Formula, Space group, Case, Method, Electron affinity [eV]
Sr2ZrTiO6, I4/m, "(100) surface plane, 8.4 Å thick film", PBE, 3.17
Hf4SeS7, -, sheet, PBE, 5.14
GaAlP2, R3m, "(11-20) surface plane, 7.8 Å thick film", LAK, 4.05
In2GaAl2As5, Cm, "(010) surface plane, 6.2 Å thick film", PBEsol, 4.87